Task: estimate the r2SCAN+rVV10 result for the removal of one surface atom as H2O(g) on initially bare amorphous HfO2 surface at an adsorbed HCl coverage of 10.0 nm⁻² (lateral cell area of 1.20 nm²) (remark: not checked against measurements; a rebuilt layer, which a real surface needn't reach; an upper bound; one patch of a glass that a learned potential made).
Answer: removal energy (at the easiest site found, with any ligands taken from the surface) 1.25 eV

Task: estimate the rev-vdW-DF2//r2SCAN+rVV10 result for the removal of one surface atom as CF(g) on diamond(100)-(2×1), with one H on each dimer atom, after replacing 7.9 H per nm² by F (lateral cell area of 1.01 nm²) (remark: not checked against measurements; an upper bound).
Answer: removal energy (at the easiest site found, with any ligands taken from the surface) 9.14 eV

Task: estimate the rev-vdW-DF2//r2SCAN+rVV10 result for the removal of one surface atom as H2O(g) on NH2-functionalized reconstructed α-cristobalite SiO2(101) after adsorbing 0.6 HCl per square nanometre (lateral cell area of 1.63 nm²) (remark: not checked against measurements; an upper bound; the surface is metastable, as it has a lower form).
Answer: removal energy (at the easiest site found, with any ligands taken from the surface) 4.18 eV

Task: estimate the RPBE//r2SCAN+rVV10 result for the removal of one surface atom as ZrI(g) on ZrN(100) + 4.8 I/nm² (adsorbed on the bare surface) (lateral cell area of 0.84 nm²) (remark: not checked against measurements; an upper bound).
Answer: removal energy (at the easiest site found, with any ligands taken from the surface) 7.01 eV

Q: What does RPBE//r2SCAN+rVV10 give for the removal of one surface atom as RhCl2(g) on Rh(111) + 12.1 Cl/nm² (adsorbed on the bare surface) (lateral cell area of 0.75 nm²) (remark: not checked against measurements; a rebuilt layer, which a real surface needn't reach; an upper bound; r2SCAN+rVV10's magnetism here may be an artefact)?
A: The removal energy (at the easiest site found, with any ligands taken from the surface) is 1.67 eV.

Task: estimate the RPBE//r2SCAN+rVV10 result for the removal of one surface atom as H2O(g) on initially bare (110)-oriented rutile SnO2 after a surface uptake of 7.0 × 10¹⁴ HF/cm² (lateral cell area of 1.29 nm²) (remark: not checked against measurements; an upper bound; sensitive to the slab's thickness).
Answer: removal energy (at the easiest site found, with any ligands taken from the surface) 0.39 eV

Q: What does r2SCAN+rVV10 give for the removal of one surface atom as SiH4(g) on initially unpassivated 4H-SiC(11-20) with 22.4 nm⁻² adsorbed H (lateral cell area of 1.07 nm²) (remark: not checked against measurements; a rebuilt layer, which a real surface needn't reach; an upper bound)?
A: The removal energy (at the easiest site found, with any ligands taken from the surface) is 4.01 eV.

Task: estimate the r2SCAN+rVV10 result for the removal of one surface atom as SiI(g) on initially clean Si(111)-(2×2) adatom–rest-atom surface after adsorption of 3.9 I atoms per nm² (lateral cell area of 1.53 nm²) (remark: not checked against measurements; a rebuilt layer, which a real surface needn't reach; an upper bound).
Answer: removal energy (at the easiest site found, with any ligands taken from the surface) 4.71 eV